| formula | system | functional | remark | result |
|---|---|---|---|---|
| gaseous AsCl2(NHtBu)⁺ | doublet, cation of: (tert-butylamino)dichloroarsine | ωB97X-D3(BJ) | the ion is at best metastable | shortest As–Cl bond length (central atom to ligand) 2.126 Å; maximum As–Cl distance (central atom to ligand) 2.138 Å; arsenic–nitrogen distance 1.943 Å; Cl-As-Cl bond angle 100 °; smallest chlorine–arsenic–nitrogen angle 92 °; widest Cl–As–N angle 93 ° |
| gaseous AsCl3⁻ | doublet, anion of: arsenic trichloride | ωB97X-D3(BJ) | - | shortest As–Cl bond length (central atom to ligand) 2.190 Å; maximum As–Cl distance (central atom to ligand) 2.449 Å; minimum bond angle θ(Cl–As–Cl) 92 °; θ_max(Cl–As–Cl) 176 ° |